Simulation summary

monoclinic KZrS₂F (space group P2₁/m) was studied in the study of doping limits (r2SCAN, against HSE06's band edges), where its depth of the n-type pinning level below the bottom of the conduction band equals -0.41 eV and its p-type pinning energy relative to the VBM equals 0.73 eV.